Formula, Case, Theory, Remark, "E_seg (layer 6 → adatom site), negative if favorable [eV]", "Segregation energy from the sixth atomic layer to the second atomic layer, negative if favourable [eV]", "E_seg, 6th → 4th layer (negative if favorable) [eV]"
"clean AlN(000-1) 2x2, Al adatom model", "neutral Y atom on Al's site, 1.00 nm² surface cell", RPBE//r2SCAN+rVV10, r2SCAN+rVV10 missed its lab check, -3.33, -2.34, -0.08